First-principles data

crystal & symmetry & case & theory & remark & result \\
\hline
CuW$_5$ & P4/mmm & - & HSE06 hybrid DFT & doubtful: it includes the strain energy of another functional's geometry & formation energy 0.3 eV per atom \\
Hf6Al3C2N & C2/m & - & rev-vdW-DF2 & doubtful: it includes the strain energy of another functional's geometry & energy of mixing from Hf2AlN and Hf2AlC in the R-3m structure -15.70 meV/atom \\
Zn$_6$CuMn & P4/mmm & - & WC & - & density of states within about 0.2 eV of the Fermi level 0.320 states/eV per atom; spin polarisation near the Fermi level -26.21 %; largest spin moment on one atom 3.135 μB \\
Al$_2$Pd & Fm$\bar{3}$m & +2.25% [110]/[001] shear strain & r2SCAN meta-GGA & - & density of states within about 0.2 eV of the Fermi level 0.367 states/eV per atom; mean Fermi velocity 11.03 10⁵ m/s; energy relative to the unstrained cell 0.775 meV/atom; shear stress 0.845 GPa \\
Li$_6$SrF$_8$ & R$\bar{3}$ & - & HSE06 hybrid DFT & - & calculated smallest direct gap 9.813 eV \\
AlGaB$_2$N$_4$ & Amm2 & - & GGA-PBEsol & - & lowest optical phonon at the zone centre (negative if imaginary) 196.6 cm⁻¹; mean electronic relative permittivity 5.173; long-wavelength refractive index (mean over directions) 2.274 \\
SrBa & Pm$\bar{3}$m & - & PET-OMAD-S (machine-learned potential) & - & bulk modulus 10 GPa \\
BeCd$_2$SSe$_2$ & P3m1 & - & HSE06 hybrid DFT & - & formation energy -0.7 eV per atom \\
Ga$_3$TeSe$_2$ & Cm & ε$_{biax}$ = +0.5% in the (001) plane & rVV10 & - & energy relative to the unstrained cell 0.267 meV/atom; mean in-plane stress, positive in tension 0.305 GPa \\
Al$_4$CuPtRh$_2$ & C222 & - & rVV10 & - & volume 14 Å³ per atom \\
CuCa & R$\bar{3}$m & - & r2SCAN meta-GGA & - & phonon-limited resistivity at 300 K 9 μΩ cm \\
BeMgPH & P3m1 & - & rSCAN & - & formation energy -0.4 eV per atom \\
GaAlNP & Pmn21 & - & MACE-MPA-0 (machine-learned potential) & - & volume 16 Å³ per atom \\
CuNiLaCa & Amm2 & - & r2SCAN meta-GGA & without LO-TO splitting & highest zone-center phonon 178 cm⁻¹ \\
Sn$_2$In$_7$ & P$\bar{3}$1m & ε$_{biax}$ = +1.6% in the (11$\bar{2}$0) plane & HSE06 hybrid DFT & without LO-TO splitting & highest zone-center phonon 93 cm⁻¹ \\
Ni$_2$Nb & Cmcm & ε$_{biax}$ = +0.8% in the (001) plane & HSE06 hybrid DFT & - & lowest optical phonon at the zone centre (negative if imaginary) 31.35 cm⁻¹ \\